First-principles data

BaYAgSSe₂ in Cmcm
functional: RS-DDH
theoretical bandgap energy: 2.20 eV

HfNb₃O₆ in R3̄
functional: r²SCAN
remark: doubtful
electron band mass: 2.80 mₑ

K5AgO2Te in P4/mmm
functional: PBEsol
incompressibility: 24 GPa

HfSeH₂ in R3̄m, (0001) plane strained biaxially by -3%, remaining dimensions unchanged
functional: HSE06+D3
theoretical bandgap energy: 0.95 eV